Calculated properties

Calculations on a H–K defect pair (H_i–K_Sn) in alpha-SnO (charge state 0, C1 symmetry, close to Cs) with HSE06 at r2SCAN's lattice (remark: the structure may be metastable in r2SCAN) yield a hydrogen–oxygen bond distance in the defect center of 0.977 angstrom.

With HSE06 hybrid DFT, we obtain for interstitial-type H defect near the interface of an orthorhombic Hf0.5Zr0.5O2(100) layer on non-crystalline Al2O3 (site in a-Al2O3 at 3.5 Å from interface no. 1, bound to 1 O in the +1 state and to 2 Al in the -1 state) (remark: one site in one model) a net spin magnetic moment in charge state 0 of 1 μB, an atomic charge of H in the intrinsic atomic orbital basis, charge state 0 of 0.04 e and a largest Hirshfeld atomic magnetic moment, on H, in charge state 0 of 0.40 μB.

With PBEsol ΔSCF on r2SCAN+rVV10 geometries, we obtain for a C atom (bonded to H, O and 2 C) of intact adsorbed iPrOH on clean Cu(100) (surface concentration Γ = 0.99 nm⁻²) (remark: not checked against measurements) a core-level C 1s binding-energy shift (relative to C bonded to H, O and 2 C in gaseous iPrOH, after adding the adsorbate-free surface's work function) of -0.87 eV.

With r2SCAN on r2SCAN+rVV10 geometries, we obtain for the reaction Si-Si + HCl → Si-Cl + H-Si of one molecule with one Si-Si bond in a-Si:H with 10 at.% H (H12Si108 model) (mean of representative bonds, n = 2) (remark: barely checked against measurements; a learned potential made the glass; probably about 0.2 eV too low, to judge by coupled cluster on molecules; many such bonds gave no path; the molecule may have easier ways to react; at some sites the attacked bond doesn't fully break) an E_act with respect to the molecule's most favorable state next to the bond of 0.20 eV.

With transition-state theory on r2SCAN+rVV10, we obtain for a single Cu adatom at an A step (with a square microfacet) of Ag(111) (remark: this method missed its lab check on barriers) a k_edge per path for hopping along the step foot (T = 25 °C) of 610000 s⁻¹, a k_edge per path for hopping along the step foot (T = 100 °C) of 1.4e+07 s⁻¹, a k_edge per path for hopping along the step foot (T = 250 °C) of 5.2e+08 s⁻¹ and a k_edge per path for hopping along the step foot (T = 400 °C) of 3.8e+09 s⁻¹.

Calculations on the first transition state in the aqueous oxidation of the Ge-Ge bond of GeH(OH)2-GeH3 (a cluster model of germanium) by H2O2 with F⁻ (3 further explicit waters, etchant at 1 mol/L, its parts already together, multistep oxidation; at this point: Ge-O forms and 2 H transfers) with ωB97M-V/SMD//B3LYP-D4 yield a Ge–Ge(leaving group) Wiberg bond index of 0.93, an intrinsic atomic orbital (IAO) charge on the Ge center of 1.02 e, an IAO charge on the leaving Ge of 0.25 e and a WBI(Ge–O, forming) of 0.33.

With r2SCAN+rVV10, we obtain for an isolated slab with 6 metal-atom layers built from bulk P21/c ZrO2 in the (001) orientation (2×1 cell, bare, doped with 1 N for O and 1 F for O per 54 Å² cell, dopants in the second cation layer) (remark: this method missed its lab check) a segregation energy relative to dopants at the film center (negative when segregation is favored) of -0.052 eV per N.

With TASK on r2SCAN geometries, we obtain for F-doped MgZnO2 (Pmc2₁) with 1.56% of the O sites replaced by F (6.6×10²⁰ cm⁻³) (ordered alloy, periodic array of neutral dopants, site beside 2 Mg and 2 Zn, at the undoped r2SCAN lattice, site symmetry m, no spin-orbit coupling) (remark: the same calculation in HSE06 missed its lab check; another form is close in energy, and other methods may prefer it) a Moss–Burstein shift from rigid-band filling of the pure host to the same electron concentration of 0.695 eV, a m*_e,opt of the undoped host in the RBA at matched carrier density of 0.459 m0 and a bare plasma frequency ω_p of the pristine host under rigid-band n-type doping to the same carrier density of 1.41 eV.

With r2SCAN+rVV10, we obtain for the band of the S-H stretch of hydrogen-bonded SH2 bonded to Zn (one mode per cell) at the reacting site after the step S-H* + HfCl4 → S-HfCl3* + HCl on zincblende ZnS(110) surface with one H2S adsorbed per surface Zn atom and 1/3 of the molecules dissociated to SH + H (1.2 nm² surface cell) (remark: the product may have lower forms) a ⟨d⟩ of the stretching bonds of 1.379 angstrom, a longitudinal Cartesian force constant between the bonded atoms of 18.1 eV/Å² and a H···S H-bond distance of 2.22 angstrom.

Calculations on a P vacancy near the Al2O3/In-terminated InP(001) interface (4.9 Å into the InP from interface 2, the lower cation-terminated (001) face of InP against Al2O3, at a site bonded to 4 In) with HSE06 hybrid DFT (remark: one site in one model; this method missed its lab check; includes rebonding) yield a configuration-coordinate difference ΔQ between the +3 and +1 charge states of 16.2 amu^½ Å.

With ωB97M-V//ωB97X-D3(BJ), we obtain for Ir(EtCp)(CO)2 + OH → Ir(cyclo[C(CHCH3)CHCHCHCH])(CO)2 + H2O in the gas phase (remark: this method missed its lab check on activation energies) a doublet TS enthalpy relative to isolated reactants (T = 298 K) of -15.1 kJ/mol.

With r2SCAN on HSE06 geometries, we obtain for a Zn–S defect pair (Zn_Ga–S_O) in beta-Ga2O3 (charge 0, spin 1/2, on the Ga site with 4 O at a mean 1.84 Å and the O site with 3 Ga at a mean 1.91 Å, about Cs symmetry, nucleus: O with 3 Ga at 1.84 to 1.94 Å, 3.08 Å from the atom with the most spin, mean of 2 alike) (remark: this charge is never the stable one) a ¹⁷O NQCC of 6.71 MHz and a net unpaired spin inside the atomic Voronoi polyhedron of 0.021 electrons.

With ωB97X-D3(BJ), we obtain for gaseous La(SiMe3)Cl2⁺ (doublet, cation of: dichloro(trimethylsilyl)lanthanum) a ZPE of 3.087 eV.

Calculations on a N–Mg defect pair (N_O–Mg_Zn) in Ga1 In1 O4 Zn1 (space group P2/m, no. 10) (with an ordered cation distribution, O site with local environment 2 Ga + 2 Zn, mean neighbour distance 1.99 Å, net spin moment 2 μB when the charge is +3 and 1 μB when it is +2, in a metastable geometry when it is +3) with DD-r2SCAN (remark: one charge is never the lowest (negative U); the pair isn't bound at some charges; such values missed their lab check) yield a lattice relaxation energy in charge state +3, starting from the relaxed structure of charge state +2 of 1.47 eV, a Huang-Rhys parameter for charge state +3, from the relaxed geometry of charge state +2 of 42, an energy of the effective phonon mode at charge +3, 1D configuration coordinate for the +3/+2 transition of 32 meV, a lattice relaxation energy in charge state +2, starting from the relaxed structure of charge state +3 of 1.63 eV, a Huang-Rhys parameter for charge state +2, from the relaxed geometry of charge state +3 of 44 and an energy of the effective phonon mode at charge +2, 1D configuration coordinate for the +3/+2 transition of 34 meV.

With binary-encounter-Bethe (BEB) theory on Hartree-Fock orbitals with an ωB97M-V threshold, we obtain for gaseous BMe3(thf) (name: trimethyl(tetrahydrofuran)boron) (remark: not checked against measurements) a total electron ionization cross section at 70 eV of 22.1 Å², a total electron ionization cross section at 100 eV of 21.7 Å², a total electron ionization cross section at 200 eV of 17.3 Å², a total electron ionization cross section at 500 eV of 10.2 Å² and a total electron ionization cross section at 1000 eV of 6.18 Å².

Calculations on a Si dangling bond (backed by two N and one O) with added O near the interface of Si4O5N2 on Si(001) (4.1 Å into the a-Si4O5N2 from interface 1) with r2SCAN meta-GGA (remark: one site in one model; a lower structure may be missing; the passivant also bonds to other atoms; its rebonding leaves an atom further out short of a bond; the same calculation in HSE06 missed its lab check) yield a trap energy E_T − E_V for the 0/-1 transition, referenced to the Si valence band of 0.74 eV.

Calculations on one nitrogen atom introduced into the amorphous Ru80P20 structure (gas-phase N2 in equilibrium with the half-filled most stable site, ideal-gas approximation, mean over simulation cells) with RPBE on rescaled r2SCAN geometries (remark: not checked against measurements; a learned potential made the glass) yield a log₁₀(P_gas/1 bar) at T = 25 °C of 37.0, a log₁₀(P_gas/1 bar) at T = 100 °C of 31.5 and a log₁₀(P_gas/1 bar) at T = 400 °C of 21.5.

Calculations on the aqueous cleavage of the Ti-N bond of Ti(OOH)(OH)2-NHTi(OH)3 (a cluster model of titanium nitride in peroxide) by HO2⁻ (keeping its O-O bond) (3 further explicit waters, etchant at 1 mol/L, a path on which the metal first binds the new group) with PBE0-D3(BJ)/SMD//B3LYP-D4 (remark: this method missed its lab check; includes the metal's uptake of water; the metal may hold too few waters; forms with a further bridge, which can be much lower, were left out) yield a fourth-intermediate Gibbs energy measured from the separated reactants, with the bond whole and a new group other than water on the metal, 25 °C of -104.4 kJ/mol, a G_rel of the 4th TS (Ti–N bond-breaking step, 25 °C, separated reactants as reference) of -59.4 kJ/mol and a Gibbs free energy of the product complex relative to the separated reactants at 25 °C of -141.5 kJ/mol.

With r2SCAN meta-GGA, we obtain for an oxygen divacancy (V_O–V_O) in alpha-quartz SiO2 (space group P3221, no. 154) (total spin moment of 0 μB in the +2 charge state and 1 μB in the +1 charge state) (remark: one charge is never the lowest (negative U); an unsure charge correction; such values missed their lab check) a lattice relaxation energy in charge state +2, starting from the relaxed structure of charge state +1 of 1.58 eV, a Huang-Rhys parameter for charge state +2, from the relaxed geometry of charge state +1 of 43, an energy of the effective phonon mode at charge +2, 1D configuration coordinate for the +2/+1 transition of 31 meV, a lattice relaxation energy in charge state +1, starting from the relaxed structure of charge state +2 of 1.75 eV, a Huang-Rhys parameter for charge state +1, from the relaxed geometry of charge state +2 of 37 and an energy of the effective phonon mode at charge +1, 1D configuration coordinate for the +2/+1 transition of 41 meV.

Calculations on Ce on Bi's site in rhombohedral Bi2Se3 (space group R-3m) with HSE06 hybrid DFT (remark: a further charge may be stable; this method missed its lab check) yield an only stable charge state q of 0.00 e.

Calculations on the aqueous conversion of [La(C2H7O7P2)(H2O)7]²⁺ (capped square antiprismatic, singlet, ligand bound by 2 phosphoryl O, protonated at alcohol O and phosphoryl O ×3) to [La(C2H7O7P2)(H2O)8]²⁺ (capped square antiprismatic, singlet, ligand bound by 1 phosphoryl O, protonated at alcohol O and phosphoryl O ×3) (balanced by liquid water; ligand, in any protonation state: 1-hydroxyethane-1,1-diphosphonate) with r2SCAN-D4/SMD//B3LYP-D4 with no outer waters (remark: not checked against measurements) yield a standard Gibbs energy difference (products − reactants) at 25 °C of 16.5 kJ/mol.

With r2SCAN meta-GGA, we obtain for a germanium vacancy close to the Ge(001)/HfO2 interface (on the Ge side, 7.5 Å from interface 1 (HfO2 on the top (001) face of Ge), site with 4 Ge nearest neighbors) (remark: one site in one model; a nearby site is lower; a lower state of another sort isn't counted; not converged with the cell's size; the same calculation in HSE06 missed its lab check) an effective correlation energy U_eff at charge state -1 of 0.05 eV.

With DFT (PBEsol), we obtain for the band of the Hf-O stretch of O bonded to two Al and Hf (mixed with the Al-O stretch of O bonded to two Al and Hf; one mode per cell) at the reacting site after the step O-H* + HfI4 → O-HfI3* + HI on hydroxylated α-Al2O3(0001), with 15.3 bridging OH per nm² (1.4 nm² cell) (remark: not checked against measurements; the product may have lower forms; rough, from few k-points) an infrared intensity per cell, sum of the two in-plane polarizations of 230 km/mol.

With r2SCAN meta-GGA, we obtain for V_O + N near the interface of a-Al2O3 on a-InGa3Zn2O8 (1.1 Å into the a-InGa3Zn2O8 from interface 1) (remark: one site in one model; shallow levels aren't counted; the passivant doesn't stay bonded at the defect; includes a wider rearrangement of the stack; a more oxidized form may be more stable; its depth differs with its charge) a stable defect charge at E_F − E_V = 0, with E_V that of a-InGa3Zn2O8 of 5 e.